Within HSE06, Co3 Mn5 Ta3 Zn1 in P3m1 (remark: doubtful: it includes the strain energy of another functional's geometry) is found to have a ΔE_f of 0.55 eV/atom.
Within PBEsol, Mg2Hg5S5Se2 in Cm is found to have a ΔE_f of -0.52 eV/atom.
Within MS-PBEl, Au1 La1 O3 in Pm-3m is found to have a ΔE_f of -1.34 eV/atom.
Al3 Ni2 U1 in P6/mmm was studied in r2SCAN (remark: not the ground state), where its ΔE_f equals -0.54 eV/atom.
Within r2SCAN, As3 Sc2 Ti1 in I4/mmm is found to have a ΔE_f of -1.38 eV/atom.
Within MACE-MPA-0 (machine-learned potential), Ba1 Li2 O4 Sn1 in I-42m is found to have a ΔE_f of -2.14 eV/atom.
Within r2SCAN+D3(BJ), Al1 Na1 Se2 in I-42d (remark: doubtful: it includes the strain energy of another functional's geometry) is found to have a ΔE_f of -1.22 eV/atom.
Within PBEsol, Fe2 Ni3 Pt5 in C2/m is found to have a ΔE_f of -0.12 eV/atom.